Simulation summary

Within transition-state theory on HSE06-D3(BJ)//r2SCAN+rVV10 with a CCSD(T) cluster correction, the reaction O-H* + O-Si(OH)3* → (O)2Si(OH)2* + H2O (condensation; following O-H* + SiCl4 → O-SiCl3* + HCl and then O-SiCl3* + H2O → O-SiCl2(OH)* + HCl and then O-SiCl2(OH)* + H2O → O-SiCl(OH)2* + HCl and then O-SiCl(OH)2* + H2O → O-Si(OH)3* + HCl; the grafted Si is bonded to one O of the surface) on amorphous SiO2 surface with 4.1 OH groups per square nanometer (cell area 1.45 nm²) (remark: not checked against measurements; one patch of a glass that a learned potential made; this method's largest rise lies between other states) is found to have a common logarithm of the barrier-crossing rate coefficient in s⁻¹ at 100 °C of -3.4, a common logarithm of the barrier-crossing rate coefficient in s⁻¹ at 200 °C of -0.2, a common logarithm of the barrier-crossing rate coefficient in s⁻¹ at 300 °C of 1.9 and a common logarithm of the barrier-crossing rate coefficient in s⁻¹ at 400 °C of 3.3.